Computed values

At the hybrid DFT (HSE06) level, Cu2HgTiS4 in I-42m shows a formation energy of -0.72 eV per atom.

At the hybrid DFT (HSE06) level, Ba2TiSnS6 in Fm-3m shows a formation energy of -1.39 eV per atom.

At the SevenNet-0 (machine-learned potential) level, Co5Al2 in R-3m shows a formation energy of -0.27 eV per atom.

According to DFT-PBEsol, Rb2K2HgP2 in R-3m has a formation energy of -0.36 eV per atom.

According to DFT (r2SCAN), Mg2AuGaS4 in I-42m has a formation energy of -1.07 eV per atom.

According to DFT-PBEsol, Cd5SSe3Te in R3m has a formation energy of -0.44 eV per atom.

According to DFT (LDA), Ca2La4Sn2ON in I4/mmm (remark: doubtful: it includes the strain energy of another functional's geometry) has a formation energy of -1.43 eV per atom.

At the DFT (r2SCAN) level, Sc2Ru3Ir in R-3m shows a formation energy of -0.51 eV per atom.

At the hybrid DFT (HSE06) level, ordered Li0.5Rb0.5NaS in P4mm shows a formation energy of -1.04 eV per atom.

According to hybrid DFT (HSE06), Hf2Ti2O in P4/mmm has a formation energy of -1.04 eV per atom.

At the DFT-PBEsol level, HgCd2Te3 in Pmn2_1 shows a formation energy of -0.30 eV per atom.

At the DFT-PBEsol level, NaCuSe in P-6m2 shows a formation energy of -0.57 eV per atom.

According to DFT (LDA), ordered PtSe0.5S0.5 in Fmmm (remark: doubtful: it includes the strain energy of another functional's geometry) has a formation energy of -0.35 eV per atom.

According to DFT (r2SCAN), YNiCuSi2 in I-4m2 has a formation energy of -0.75 eV per atom.

According to SCAN, ordered MgMnSi0.75Ge0.25 in I4mm (remark: not the ground state; doubtful: it includes the strain energy of another functional's geometry) has a formation energy of -0.25 eV per atom.

At the DFT (r2SCAN) level, NaAsSe2 in R-3m shows a formation energy of -0.58 eV per atom.

According to hybrid DFT (HSE06), Au2CuSbSe4 in I-42m has a formation energy of -0.07 eV per atom.

According to hybrid DFT (HSE06), NbMo2 in Cmcm has a formation energy of -0.13 eV per atom.

According to BLYP, ScTiO in P4/nmm has a formation energy of -2.08 eV per atom.

At the DFT (r2SCAN) level, LaIrC2 in Cmcm shows a formation energy of -0.45 eV per atom.

According to RPA@r2SCAN, GaSiCN in P3m1 has a formation energy of -0.52 eV per atom.

According to DFT (r2SCAN), ordered Cs0.5Rb2.5AuBr2 in C2/m has a formation energy of -1.47 eV per atom.

According to PET-OMat-S (machine-learned potential), LiYS2 in R3m has a formation energy of -1.81 eV per atom.

At the DFT (r2SCAN) level, Ag5Se in P-62m shows a formation energy of 0.01 eV per atom.